Simulation summary

[SevenNet-0+D3(BJ) (machine-learned potential)] AuAlSe2 (Pmn21), sheet, 3L: cleavage energy Ecl = 0.51 J m-2
[rev-vdW-DF2] Cr2SbBr2I (Pmm2), sheet, 2 layers (remark: doubtful): cleavage energy Ecl = 0.33 J m-2
[rVV10] Sn2S2SeTe (Cm), sheet, 1-layer: cleavage energy Ecl = 0.37 J m-2
[r2SCAN+rVV10] BiSbTe3 (R3m), sheet, 2 layers: cleavage energy Ecl = 0.31 J m-2
[revPBE+D3(BJ)] 2H-SnS2, sheet, 4L: cleavage energy Ecl = 0.59 J m-2
[PBE+D3(BJ)] HfNbSe4 (P2/m), sheet, 1-layer: cleavage energy Ecl = 0.54 J m-2
[PBE+D3(BJ)] NbWMoS6 (Cm), sheet, 1-layer: cleavage energy Ecl = 0.60 J m-2
[PBE+D3(BJ)] GaSe (P-6m2), sheet, 3L: cleavage energy Ecl = 0.31 J m-2
[rev-vdW-DF2] 2H-MoTe2, sheet, 2L: cleavage energy Ecl = 0.35 J m-2
[optB88-vdW] TaSe2 (P63/mmc), sheet, 1-layer: cleavage energy Ecl = 0.41 J m-2
[vdW-DF] SnPtSe4 (C2/m), sheet, 1-layer: cleavage energy Ecl = 0.24 J m-2
[rev-vdW-DF2] BP (P63/mmc), sheet, 3L: cleavage energy Ecl = 0.38 J m-2